Crystal; Space group; System; Method; Result
CsAlTe2; No. 140; Mg_Al, substitution level 1/8; PBEsol; "calculated widest band gap in the vicinity of the Fermi level 1.861 eV; calculated occupied-unoccupied gap 0.000 eV"
YSc4In2N7; C2/m; -; PET-OMat-S (machine-learned potential); "VRH shear modulus G 107.1 GPa; Hill-averaged Young's modulus 266.1 GPa; Poisson's ratio ν_H in the Hill approximation 0.242"
VW4Si10; No. 69; v_Si^{0} (next to 5 Si, 1 V and 4 W), 45-atom simulation cell; rev-vdW-DF2; density of states N(E) averaged over approximately E_F ± 0.4 eV 0.334 states/eV per atom
SrInGeH; No. 156; As_Ge, substitution level 1/9; r2SCAN; "a 4.444 Å; lattice constant c 5.143 Å; average distance from the dopant site to its 3 nearest neighbors 2.712 Å; lattice volume change on a per-atom basis 0.213 %"
GaVO4; No. 12; (001) facet, 18.6 Å thick; HISS; ionization potential (IP) 8.49 eV
CaMgNi3O8; No. 8; -; HSE06; E_form -1.43 eV atom⁻¹
MgTiIrRh; No. 216; Ir_Mg^{0}, 32-atom simulation cell; r2SCAN; density of states N(E) averaged over approximately E_F ± 0.4 eV 0.395 states/eV per atom
In3Ga3Se4Te2; No. 8; two-dimensional crystal, thickness 1 layer; LDA; hole effective mass (harmonic mean over directions) 0.263 m₀
AgCu4; I4/mmm; Ni substituting for Cu (next to 12 Cu), 1 in 20; HSE06; energy of substitution 0.18 eV
Ga3AlN4; No. 42; In_Al, substitution level 1/4; PBEsol; energy of substitution 3.32 eV
InAlPSb; No. 156; P_Sb^{0}, 36-atom supercell, referenced to the pure elements; PET-OMat-S (machine-learned potential); formation enthalpy -0.79 eV
YNi3AlB; No. 191; C_i^{0}, 36-atom simulation cell; r2SCAN; density of states N(E) averaged over approximately E_F ± 0.4 eV 0.524 states/eV per atom